At the LAK on r2SCAN geometries level, an H atom (of a hydroxyl; nearest O at 0.963 and 2.81 Å; its O has Ga at 1.98 Å (which has 5 O), Ga at 2.04 Å (5 O), Zn at 2.40 Å (5 O)) at interstitial H (charge -1; as a hydroxyl; nearest metals Ga at 2.6 Å, Ga at 2.6 Å, Zn at 3.1 Å, Zn at 3.1 Å and Zn at 3.2 Å) in amorphous InGaZnO4 (cooled at 3 K/ps) (remark: such values missed their lab check, which had only other elements; a learned potential made the glass; metals trap two of the electrons, and in HSE06 such forms are almost never as stable as charge +1; includes a lasting rearrangement of the glass) shows a nuclear quadrupole coupling constant C_Q of ²H of 0.312 MHz and a η_Q of 0.04.

According to rev-vdW-DF2//r2SCAN+rVV10, MeSH adsorbed on α-quartz SiO2(0001) with 9.7 geminal silanols per nm² (coverage 0.70 per nm², intact) (remark: the same calculation in r2SCAN+rVV10 missed its lab check) has a binding energy to the surface (negative if bound) of -0.35 eV.